[ωB97M-V/SMD//B3LYP-D4 with no outer waters] aqueous-phase [IrCl₄(H₂O)₂], octahedral structure, 2S + 1 = 2: minimum iridium–chlorine Wiberg bond index = 0.63, maximum Ir–Cl Wiberg bond index = 0.70, Ir–O(H2O) WBI = 0.29